Task: estimate the WC result for the CrVP<sub>2</sub>(010) surface (Imm2) (4.7 Å thin film) (remark: doubtful: it includes the strain energy of another functional's geometry).
Answer: E<sub>surf</sub> 2.87 J/m^2

Q: What does PET-OMat-S (machine-learned potential) give for the ordered Hf<sub>0.5</sub>Zr<sub>0.5</sub>Al<sub>3</sub>(100) surface (I4mm) (6.0 Å thin film)?
A: The E<sub>surf</sub> is 1.61 J/m^2.

Q: What does optB88-vdW give for the O'3-NaNiO<sub>2</sub>(100) surface (5.0 Å thin film) (remark: doubtful: it includes the strain energy of another functional's geometry)?
A: The E<sub>surf</sub> is 1.11 J/m^2.

Q: What does DFT (r2SCAN) give for the chalcopyrite AgGaS<sub>2</sub>(110) surface (I-42d) (6.0 Å thin film)?
A: The E<sub>surf</sub> is 0.47 J/m^2.

Task: estimate the DFT (PBE) result for the (11-20) surface of B2AsSb (R3m) (8.9 Å film) (remark: doubtful: it includes the strain energy of another functional's geometry).
Answer: E<sub>surf</sub> 1.19 J/m^2

Task: estimate the DFT (PBEsol) result for the (001) surface of C49 TiSi2 (Cmcm) (5.3 Å film).
Answer: E<sub>surf</sub> 1.95 J/m^2

Q: What does DFT (LDA) give for the chalcopyrite CuGaSe<sub>2</sub>(110) surface (8.0 Å thin film) (remark: doubtful: it includes the strain energy of another functional's geometry)?
A: The E<sub>surf</sub> is 0.54 J/m^2.

Q: What does DFT (PBEsol) give for the VTaC<sub>2</sub>(110) surface (P4/mmm) (8.7 Å thin film) (remark: doubtful: it includes the strain energy of another functional's geometry)?
A: The E<sub>surf</sub> is 1.73 J/m^2.

Task: estimate the PET-MAD-S 1.6 (machine-learned potential) result for the Cr<sub>2</sub>CO(11-20) surface (P-6m2) (6.8 Å thin film).
Answer: E<sub>surf</sub> 2.41 J/m^2

Task: estimate the EAM (force field) result for the (10-10) surface of CoAl2 (P-3m1) (9.5 Å film).
Answer: E<sub>surf</sub> 1.75 J/m^2

Q: What does DFT (PBEsol) give for the beta-Ag<sub>2</sub>Te(001) surface (11.4 Å thin film)?
A: The E<sub>surf</sub> is 0.49 J/m^2.

Task: estimate the DFT (PBEsol) result for the rock-salt KCl(001) surface (12.5 Å thin film).
Answer: E<sub>surf</sub> 0.13 J/m^2
Experimentally, it has a surface energy of 0.11 J/m² ((001) face, extrapolated to 0 K, cleavage or contact angle).

Task: estimate the PBE+D3(BJ) result for the ordered Ga<sub>0.5</sub>Al<sub>0.5</sub>As<sub>0.5</sub>Sb<sub>0.5</sub>(11-20) surface (P3m1) (4.2 Å thin film).
Answer: E<sub>surf</sub> 0.61 J/m^2

Q: What does PET-OMat-S (machine-learned potential) give for the MnGa(001) surface (P2<sub>1</sub>3) (9.4 Å thin film)?
A: The E<sub>surf</sub> is 1.18 J/m^2.

Task: estimate the DFT (r2SCAN) result for the Mg<sub>2</sub>CdO<sub>3</sub>(100) surface (C2/m) (19.8 Å thin film) (remark: doubtful: it includes the strain energy of another functional's geometry).
Answer: E<sub>surf</sub> 0.73 J/m^2

Q: What does PET-OMat-S (machine-learned potential) give for the D023-ZrGa<sub>3</sub>(100) surface (10.0 Å thin film)?
A: The E<sub>surf</sub> is 1.22 J/m^2.

Q: What does DFT (PBE) give for the D03 Fe<sub>3</sub>Co(110) surface (Fm-3m) (8.0 Å thin film)?
A: The E<sub>surf</sub> is 2.41 J/m^2.

Q: What does DFT (LDA) give for the (001) surface of In (I-43d) (7.3 Å film) (remark: doubtful: it includes the strain energy of another functional's geometry)?
A: The E<sub>surf</sub> is 0.59 J/m^2.
In the lab, In (phase not stated) shows a mean surface energy of 0.674 J/m² (high temperature, printed temperature unit doubtful).

Q: What does r²SCAN+D3(BJ) give for the ordered W<sub>0.5</sub>Mo<sub>0.5</sub>N(10-10) surface (P-3m1) (4.9 Å thin film)?
A: The E<sub>surf</sub> is 2.31 J/m^2.

Q: What does DFT (PBEsol) give for the (10-10) surface of NiAs-type NiTe (P63/mmc) (13.8 Å film)?
A: The E<sub>surf</sub> is 0.65 J/m^2.

Task: estimate the DFT (PBE) result for the hcp Sc(0001) surface (15.3 Å thin film) (remark: doubtful: it includes the strain energy of another functional's geometry).
Answer: E<sub>surf</sub> 1.29 J/m^2

Q: What does DFT (PBEsol) give for the CoAgAl<sub>2</sub>(110) surface (P4/mmm) (8.1 Å thin film)?
A: The E<sub>surf</sub> is 1.60 J/m^2.

Q: What does PET-OMat-S (machine-learned potential) give for the Nb<sub>4</sub>V<sub>2</sub>C<sub>3</sub>N<sub>3</sub>(100) surface (C2/m) (9.1 Å thin film)?
A: The E<sub>surf</sub> is 2.10 J/m^2.

Q: What does AM05 give for the TiVSi<sub>4</sub>(010) surface (Amm2) (5.2 Å thin film) (remark: doubtful: it includes the strain energy of another functional's geometry)?
A: The E<sub>surf</sub> is 2.24 J/m^2.

Task: estimate the DFT (r2SCAN) result for the NbSn<sub>2</sub>(010) surface (Fddd) (7.4 Å thin film) (remark: doubtful: it includes the strain energy of another functional's geometry).
Answer: E<sub>surf</sub> 1.21 J/m^2

Q: What does revPBE give for the InGaAlAs<sub>3</sub>(010) surface (Cm) (4.1 Å thin film) (remark: doubtful: it includes the strain energy of another functional's geometry)?
A: The E<sub>surf</sub> is 0.38 J/m^2.

Q: What does MACE-MPA-0 (machine-learned potential) give for the ε-TaN(10-10) surface (P-62m) (16.5 Å thin film)?
A: The E<sub>surf</sub> is 1.73 J/m^2.

Q: What does DFT (PBE) give for the GaAlO<sub>3</sub>(11-20) surface (R3c) (4.9 Å thin film) (remark: doubtful: it includes the strain energy of another functional's geometry)?
A: The E<sub>surf</sub> is 1.49 J/m^2.

Q: What does PET-OMAD-S (machine-learned potential) give for the (10-10) surface of wurtzite CdTe (P63mc) (7.9 Å film)?
A: The E<sub>surf</sub> is 0.22 J/m^2.

Task: estimate the DFT (LDA) result for the Al<sub>3</sub>P<sub>2</sub>As(100) surface (Imm2) (7.8 Å thin film).
Answer: E<sub>surf</sub> 1.00 J/m^2

Task: estimate the PET-OMat-S (machine-learned potential) result for the dhcp Co(0001) surface (4.0 Å thin film).
Answer: E<sub>surf</sub> 2.07 J/m^2
In the lab, Co (phase not stated) shows a mean surface energy of 2.282 J/m² (high temperature, printed temperature unit doubtful).

Task: estimate the DFT (PBE) result for the fluorite-type CoSi<sub>2</sub>(111) surface (15.3 Å thin film) (remark: doubtful: it includes the strain energy of another functional's geometry).
Answer: E<sub>surf</sub> 1.48 J/m^2